First-principles data

Crystal & System & Method & Remark & Result \\
\hline
amorphous SiO2 surface with an OH density of 4.1 nm⁻² & reaction [C4H7O2]* + Ru(tmm)(CO)3 → [C4H7O2]Ru(tmm)(CO)2* + CO (Ru(tmm)(CO)3 = tricarbonyl(trimethylenemethane)ruthenium) at a full inhibitor layer of butanoic acid (bound by nPrCOOH + OH* → C4H7O2* + H2O; 3.4 per nm²), less one molecule per cell,, 1.45 nm² cell, gas at 10 Pa & transition-state theory on rev-vdW-DF2//r2SCAN+rVV10 & not checked against measurements; an unconfirmed saddle; one patch of a glass that a learned potential made; the separated products may be too high; the slab has a lower form; with estimated vibrations & log10(r_net / s⁻¹) per site at 150 °C, competing reactions neglected -15.6; log10(r_net / s⁻¹) per site at 250 °C, competing reactions neglected -12.9; log10(r_net / s⁻¹) per site at 350 °C, competing reactions neglected -11.1 \\
amorphous Al2O3 surface with an OH density of 7.2 nm⁻² & reaction O-H* + SiH2Cl2 → O-SiH2Cl* + HCl, 1.11 nm² cell, gas at 10 Pa & transition-state theory on HSE06-D3(BJ)//r2SCAN+rVV10 & r2SCAN+rVV10 missed its lab check on sticking probabilities; includes a surface proton's move; one patch of a glass that a learned potential made; other bonds change too; the saddle covers only part of the step; the slab has a lower form & log10(r_net / s⁻¹) per site at 150 °C, competing reactions neglected 4.4; log10(r_net / s⁻¹) per site at 250 °C, competing reactions neglected 4.4; log10(r_net / s⁻¹) per site at 350 °C, competing reactions neglected 4.3; log10(r_net / s⁻¹) per site at 450 °C, competing reactions neglected 4.3 \\
Ru(0001), with a full layer of H in fcc hollows & reaction Ru(EtCp)2 → C14H17Ru* + H* (by C-H scission; Ru(EtCp)2 = bis(ethylcyclopentadienyl)ruthenium), 1.01 nm² cell, gas at 10 Pa & transition-state theory on optB88-vdW//r2SCAN+rVV10 & r2SCAN+rVV10 missed its lab check on sticking probabilities; another reaction may be faster; assumes that the H is carried off & log10(r_net / s⁻¹) per site at 150 °C, competing reactions neglected -9.3; log10(r_net / s⁻¹) per site at 250 °C, competing reactions neglected -7.7; log10(r_net / s⁻¹) per site at 350 °C, competing reactions neglected -6.7; log10(r_net / s⁻¹) per site at 450 °C, competing reactions neglected -5.9 \\
β-Si3N4(0001) surface terminated with 6.0 Si-H and 6.0 NH groups per nm² & reaction N-H* + SiMe3(NMe2) → N-SiMe3* + HNMe2 (SiMe3(NMe2) = (dimethylamino)trimethylsilane), 1.50 nm² cell, gas at 10 Pa & transition-state theory on rev-vdW-DF2//r2SCAN+rVV10 & this method missed its lab check on sticking probabilities & log10(r_net / s⁻¹) per site at 150 °C, competing reactions neglected -25.2; log10(r_net / s⁻¹) per site at 250 °C, competing reactions neglected -21.3; log10(r_net / s⁻¹) per site at 350 °C, competing reactions neglected -18.7; log10(r_net / s⁻¹) per site at 450 °C, competing reactions neglected -16.7 \\
bare W(110) & reaction Hf(NEtMe)4 → Hf(NEtMe)3* + NEtMe* (Hf(NEtMe)4 = tetrakis(ethylmethylamido)hafnium) at a full inhibitor layer of acetic acid (bound by AcOH → C2H3O2* + ½ H2; 7.4 per nm²), 1.48 nm² cell, gas at 10 Pa & transition-state theory on rev-vdW-DF2//r2SCAN+rVV10 & not checked against measurements; a surface atom is drawn up, over an unknown barrier; from a constrained structure, not a true saddle; the final products' energy is unknown; the inhibitors move aside, over an unknown barrier; with estimated vibrations & log10(r_net / s⁻¹) per site at 150 °C, competing reactions neglected -87.8; log10(r_net / s⁻¹) per site at 250 °C, competing reactions neglected -72.4; log10(r_net / s⁻¹) per site at 350 °C, competing reactions neglected -61.9 \\
amorphous HfO2 surface with an OH density of 6.7 nm⁻² & reaction [C2H5O]* + MoCl5 → Cl* + [C2H5O]MoCl4 at a full inhibitor layer of ethanol (bound by EtOH + OH* → C2H5O* + H2O; 5.9 per nm²), less one molecule per cell,, 1.19 nm² cell, gas at 10 Pa & transition-state theory on optB88-vdW//r2SCAN+rVV10 & not checked against measurements; a structure isn't fully relaxed; from a constrained structure, not a true saddle; in the adsorbed product the ligand only bridges to the surface; its electronic state is in doubt; one patch of a glass that a learned potential made; the separated products may be too high; the top may be a constrained point on the way into the layer; with estimated vibrations & log10(r_net / s⁻¹) per site at 250 °C, competing reactions neglected 0.4; log10(r_net / s⁻¹) per site at 400 °C, competing reactions neglected -0.1; log10(r_net / s⁻¹) per site at 550 °C, competing reactions neglected -0.5 \\